{"compound": "reaction Cu(hfac)(vtms)(g) + 3 [Al(CH3)2Cl]2(g) → CuAl2(s) + Al(hfac)(CH3)2(g) + 3 Al(CH3)Cl2(g) + vtms(g) + 7/3 CH3CCH(g) + 35/6 H2(g)", "system": "hfac: hexafluoroacetylacetonate, vtms: vinyltrimethylsilane, SiC5H12", "method": "optB88-vdW//rev-vdW-DF2", "remark": "this method missed its lab check, putting depositions too far uphill", "electronic reaction energy [eV]": 8.90, "reaction free energy with each gas at 1 bar (200 °C) [eV]": 1.87, "reaction free energy with each gas at 1 bar (300 °C) [eV]": 0.67, "reaction free energy with each gas at 1 bar (400 °C) [eV]": -0.54}
{"compound": "isolated neutral N–Mg atom pair", "system": "interaction energy as a fraction of the bare internuclear repulsion, lowest state identified", "method": "scalar-relativistic r2SCAN", "remark": "not checked against measurements", "screening function (0.07 Å apart)": 0.631, "screening function (0.1 Å apart)": 0.536, "screening function (0.125 Å apart)": 0.470, "screening function (0.15 Å apart)": 0.416, "screening function (0.2 Å apart)": 0.336, "screening function (0.25 Å apart)": 0.277}
{"compound": "AlMe2Cl adsorbed on amorphous Si3N4 with 4.3 NH2 and 4.3 NH per nm²", "system": "molecular adsorption, coverage 0.86 nm⁻²", "method": "HSE06-D3//r2SCAN+rVV10", "remark": "not checked against measurements; one small patch, and a learned potential made the glass; counts from the monomer, though the vapour can be largely dimers; the surface is metastable, as it has a lower form", "adsorption energy (negative if bound) [eV]": -2.14}
{"compound": "reaction in which HF in water splits the Si–N bond of Si(NH2)-NH at one vertex of a Si4(NH)6 cage mimicking silicon nitride (all other vertices bearing H)", "system": "direct mechanism with no adduct intermediate, 3 additional explicit waters, etchant concentration 1 mol/L", "method": "ωB97M-V/SMD//B3LYP-D4", "remark": "this method missed its lab check", "electronic energy of the reactant complex relative to the separated reactants [kJ/mol]": -60.4, "electronic energy of the transition state relative to the separated reactants (Si-F forms and Si-N breaks) [kJ/mol]": -44.8, "electronic energy of the product complex relative to the separated reactants [kJ/mol]": -162.1}
{"compound": "Pca2_1 ZrO2 (100) slab in vacuum (4 cation layers)", "system": "polar axis ∥ c, double-sided H2O adsorption at 2 per 26 Å² per face", "method": "r2SCAN+rVV10", "remark": "not checked against measurements; sensitive to the arrangement of H", "magnitude of the difference between its faces' vacuum levels [eV]": 0.01, "change in ionisation energy from the bare film (from the bulk band edge, mean of both faces) [eV]": -1.60}
{"compound": "substitutional Ga on one Si site 4.6 Å below the Si-terminated NiSi2(111) surface", "method": "rev-vdW-DF2", "remark": "this method missed its lab check on pure metals", "substitution energy (Ga taken from gaseous GaH3 minus 3/2 H2, Si returned to solid Si) [eV]": -1.72}
{"compound": "amorphous In-Zn-O with In:Zn = 1:1", "system": "Zn atom (neighbours O at 1.93, 1.97 and 2.20 Å; H at 1.59 Å; nearest metal Zn at 2.78 Å; 1.59 Å from the defect) at an O vacancy holding one H (charge -1; as H on metal; the missing O was bonded to 2 In and 1 Zn; nearest metals In at 1.6 Å, In at 1.8 Å, Zn at 2.3 Å, In at 3.2 Å and In at 3.3 Å)", "method": "LAK ΔSCF on r2SCAN geometries", "remark": "not checked against measurements; a learned potential made the glass; the structure isn't a minimum in HSE06; it may ionize in a larger cell; metals trap two of the electrons, and in HSE06 such forms are almost never as stable as charge +1; without the cell's charged background, about 0.2 eV higher per unit of positive charge", "core-level Zn 2p binding-energy shift (relative to its element's mean in the defect-free film) [eV]": 0.33}
{"compound": "hydroxylated α-cristobalite SiO2(101) with 4.9 single silanols per nm²", "system": "reaction O-WF5* + H2O → O-WF4(OH)* + HF (co-reactant's ligand exchange; following O-H* + WF6 → O-WF5* + HF; the grafted W is bonded to one O of the surface), 1.63 nm² supercell", "method": "rev-vdW-DF2//r2SCAN+rVV10", "remark": "not checked against measurements", "adsorption energy before reaction (negative if bound) [eV]": -0.69, "reaction energy (from the separated reactants to the separated products) [eV]": 0.08, "reaction energy (from the separated reactants to the separated products, at the best site found) [eV]": -0.04, "reaction energy (from the separated reactants to the adsorbed products, before desorption) [eV]": 0.17, "desorption energy of the gaseous product [eV]": -0.10}
{"compound": "W adatom on Ru(10-10)", "method": "transition-state theory on RPBE with PBEsol's prefactor", "remark": "the same calculation in r2SCAN+rVV10 missed its lab check on barriers; the program warned about an electronic state; the slab's magnetism may be an artefact", "rate per path of hopping in the second easiest direction (25 °C) [s⁻¹]": 7.5e-09, "rate per path of hopping in the second easiest direction (100 °C) [s⁻¹]": 8.9e-05, "rate per path of hopping in the second easiest direction (250 °C) [s⁻¹]": 3.9, "rate per path of hopping in the second easiest direction (400 °C) [s⁻¹]": 1400}
{"compound": "amorphous phase of InGaZnO4 (270 K/ps quench)", "system": "O atom (neighbours Ga at 1.84 Å (which has 4 O), Zn at 2.02 Å (4 O), In at 2.03 Å (4 O); 3.01 Å from the defect) at an O vacancy (charge 0; the missing O was bonded to 1 In and 2 Zn; nearest metals Zn at 1.7 Å, Zn at 1.7 Å, In at 2.5 Å, Ga at 3.6 Å and Zn at 3.6 Å)", "method": "DFT-r2SCAN", "remark": "not checked against measurements; a learned potential made the glass; with the core hole its sign may differ", "initial-state O 1s binding-energy shift (relative to its element's mean in the defect-free film) [eV]": 0.15, "initial-state O 1s binding-energy shift (relative to the same atom without the defect) [eV]": 0.32}
{"compound": "gas-phase electron-impact dissociative ionization e + MoCl6 → MoCl5⁺ + Cl + 2e", "method": "r2SCAN-D4//ωB97X-D3(BJ)", "remark": "not checked against measurements", "thermochemical threshold energy at 0 K [eV]": 10.59}
{"compound": "reaction CoO(tmeda)* → Co(tmeda)* + O* on Co(0001)", "system": "tmeda: tetramethylethylenediamine", "method": "harmonic transition-state theory on optB88-vdW//rev-vdW-DF2", "remark": "the same calculation in rev-vdW-DF2 missed its lab check on barriers", "log10 of the forward rate constant in s⁻¹ (200 °C)": 11.6, "log10 of the forward rate constant in s⁻¹ (300 °C)": 11.8, "log10 of the forward rate constant in s⁻¹ (400 °C)": 11.9, "log10 of the backward rate constant in s⁻¹ (300 °C, per site at unit coverages)": 11.0}